Calculated properties

According to PBEsol+SOC, V substituting for Ge in half-Heusler TiPtGe in F-43m (25% V) (remark: doubtful: the moment doesn't fit the electron count, so bands are partly filled on this k-mesh) has a calculated E_gap (HOMO-LUMO) of 0.000 eV.